Simulation summary

| Formula | Symmetry | Method | Remark | Result |
|---|---|---|---|---|
| Bi4GeSe7 | P-3m1, no. 164 | HSE06 + SOC | - | thermoelectric power of the undoped crystal at 600 K -78 uV/K; thermoelectric power of the undoped crystal at 900 K -64 uV/K |
| ordered GeTe0.8Se0.2 | I4/mmm, no. 139 | r2SCAN + SOC | The undoped crystal's own electrons and holes change the coefficient by 10 μV/K or more up to 10¹⁸ per cm³ at 300 K, up to 10¹⁹ at 600 K and up to 10²⁰ at 900 K, and the second set's often at heavier doping and lower temperature too. Those values hang on the gap, and on giving electrons and holes the same relaxation time. r2SCAN usually makes a gap too narrow. HSE06 gives these bands a gap of 0.25 eV | S_c (undoped, 600 K) 26 uV/K; S_c (undoped, 900 K) 19 uV/K |
| Cu2P7 | C2/m, no. 12 | r2SCAN + SOC | The undoped crystal's own electrons and holes change the coefficient by 10 μV/K or more up to 10¹⁸ per cm³ at 900 K, and the second set's often at heavier doping and lower temperature too. Those values hang on the gap, and on giving electrons and holes the same relaxation time. r2SCAN usually makes a gap too narrow | thermoelectric power of the undoped crystal at 900 K 38 uV/K |
| InTeSe3 | P21/m | HSE06 + SOC | - | Seebeck coefficient S of the undoped material in its most conductive direction at 300 K 0 uV/K; Seebeck coefficient S of the undoped material in its most conductive direction at 900 K 0 uV/K |
| KYTe2 | R-3m, no. 166 | r2SCAN + SOC | - | thermoelectric power of the undoped crystal at 600 K 30 uV/K |
| InS | P63/mmc, no. 194 | HSE06 + SOC | - | S_c (undoped, 900 K) 5 uV/K |
| CaLa4Cu6S10 | P-1, no. 2 | r2SCAN + SOC | - | Seebeck coeff. (intrinsic, 2nd most conductive direction, 900 K) -63 uV/K |
| CaGe2 | P-3m1, no. 164 | r2SCAN + SOC | The undoped crystal's own electrons and holes change the coefficient by 10 μV/K or more up to 10²⁰ per cm³ at 300 K, up to 10²⁰ at 600 K and up to 10²⁰ at 900 K, and the second set's often at heavier doping and lower temperature too. Those values, of which some even have their sign reversed, hang on the overlap, and on giving electrons and holes the same relaxation time. r2SCAN can close a real gap. HSE06 gives these bands no gap | S_c (undoped, 300 K) -25 uV/K; S_c (undoped, 600 K) -28 uV/K; S_c (undoped, 900 K) -13 uV/K |